{"formula": "TiO2:V (anatase, 4 V in place of Ti plus 1 vacant Ti site per 12 f.u.)", "case": "lowest-energy configuration found, zero stress, space group P1", "xc": "r²SCAN+rVV10", "remark": "not checked against measurements", "min(a, b, c) [angstrom]": 3.754, "intermediate lattice parameter [angstrom]": 3.776, "largest lattice constant [angstrom]": 9.296, "volume per f.u. [Å3]": 32.94, "maximum atomic displacement from ideal positions [angstrom]": 0.38}
{"formula": "α-PbO2-type TiO2 with 1 Gd for Ti and 1 F for O in 16 formula units", "case": "lowest arrangement found, stress-free, space group P1", "xc": "r²SCAN+rVV10", "remark": "not checked against measurements; the α-PbO2-type cell is partly reconstructed; the α-PbO2-type cell's phonons weren't tested", "min(a, b, c) [angstrom]": 4.593, "intermediate lattice parameter [angstrom]": 4.933, "largest lattice constant [angstrom]": 5.512, "volume per f.u. [Å3]": 31.22, "maximum atomic displacement from ideal positions [angstrom]": 0.38}